According to vdW-DF2, CF₂ adsorbed on the bare (111) facet of Au (coverage 0.86 per nm², intact) (remark: may include a relaxation of the slab itself; the real surface's reconstruction is left out) has a shortest bond from adsorbate C to surface Au of 2.20 Å.